Computed values

harmonic transition-state theory on r2SCAN+rVV10//rev-vdW-DF2 predicts that cyclo[CH(O)CHCHCHCH]* → C5H5* + O* on the Ru(10-11) surface (remark: the same calculation in rev-vdW-DF2 missed its lab check on barriers) has a log10 of the forward rate constant in s⁻¹ (200 °C) of 7.2, a log10 of the forward rate constant in s⁻¹ (300 °C) of 8.2, a log10 of the forward rate constant in s⁻¹ (400 °C) of 9.0 and a log10 of the backward rate constant in s⁻¹ (300 °C, per site at unit coverages) of -4.7.

harmonic transition-state theory on RPBE//rev-vdW-DF2 predicts that the dissociation of adsorbed SiH₃Br into adsorbed SiH₃ and Br on Mo(110) (remark: it probably has a faster way to split; no saddle, as the path falls straight to the products) has a log10 of the forward rate constant in s⁻¹ (200 °C) of 9.8, a log10 of the forward rate constant in s⁻¹ (300 °C) of 10.3, a log10 of the forward rate constant in s⁻¹ (400 °C) of 10.6, a log10 of the backward rate constant in s⁻¹ (300 °C, per site at unit coverages) of 1.9 and a log10 of the reaction probability per collision from the gas (300 °C) of 0.0.

harmonic transition-state theory on r2SCAN+rVV10//rev-vdW-DF2 predicts that Zn(C₂H₅)F* dissociation into ZnF* and C₂H₅* on Ir(111) (remark: the same calculation in rev-vdW-DF2 missed its lab check on barriers) has a log10 of the forward rate constant in s⁻¹ (200 °C) of 9.9, a log10 of the forward rate constant in s⁻¹ (300 °C) of 10.3, a log10 of the forward rate constant in s⁻¹ (400 °C) of 10.5, a log10 of the backward rate constant in s⁻¹ (300 °C, per site at unit coverages) of 3.7 and a log10 of the reaction probability per collision from the gas (300 °C) of 0.0.